{"formula": "Sc2TiSiO7", "sg": "Cm", "case": "(010) surface, 4.3 Å film", "xc": "PBEsol", "ionization energy [eV]": 5.34}
{"formula": "titanium(IV) oxide (TiO₂)", "case": "(001) film, about 14 Å thick", "xc": "LDA", "ionization energy [eV]": 6.95}
{"formula": "Ga₃PAsSb", "sg": "#156", "case": "(11-20) surface plane, 6.1 Å film", "xc": "PBE", "ionization energy [eV]": 4.98}
{"formula": "rock salt magnesium monosulfide", "case": "(0 0 1) surface plane, 15.5 Å film", "xc": "HSE06@PBE", "ionization energy [eV]": 6.14}
{"formula": "Ga₂Al₂P₃Cl₃", "case": "(100) film, about 10 Å thick (on the ordered crystal's own axes)", "xc": "PBEsol", "ionization energy [eV]": 5.51}
{"formula": "CdI2-type nickel(IV) oxide", "case": "sheet, 3 layers", "xc": "revPBE", "ionization energy [eV]": 7.79}
{"formula": "LiAgF₂", "sg": "#31", "case": "(1 0 0) surface plane, 9.4 Å film", "xc": "SCAN", "ionization energy [eV]": 6.24}
{"formula": "HfTi₂Si₃C₆", "sg": "#8", "case": "(0 1 0) surface plane, 14.5 Å film", "xc": "PBE", "ionization energy [eV]": 4.19}
{"formula": "ordered Sb₂Se₀.₅Te₂.₅", "sg": "#12", "case": "(0 1 0) surface plane, 6.3 Å film", "xc": "HSE06", "remark": "doubtful: the step to a band edge, which was taken from another method's bands, may not hold here", "ionization energy [eV]": 4.98}
{"formula": "MgGeP2", "sg": "Pna21", "case": "(010) surface, 16.3 Å film", "xc": "PBE", "ionization energy [eV]": 5.44}
{"formula": "ordered Cd₀.₂Zn₀.₈S₀.₈Se₀.₂", "sg": "#160", "case": "(11-20) surface plane, 5.8 Å film", "xc": "PBEsol", "ionization energy [eV]": 5.89}
{"formula": "chalcostibite copper antimony disulphide", "case": "(0 1 0) surface plane, 5.7 Å film", "xc": "PBE+D3", "ionization energy [eV]": 4.98, "measured": "CuSbS2 (Pnma): ionisation energy = 4.98 eV (surface cleaned in vacuo, no thermal treatment, Sb- and S-rich surface, XPS)"}